First-principles data

Compound  Space group  Functional  Remark  Alloy formation enthalpy from the R-3m parent compounds Pb2TeBr2 and Pb2TeCl2 [meV atom⁻¹]
Pb2TeBrCl  C2/m  LDA  doubtful: it includes the strain energy of another functional's geometry  1.466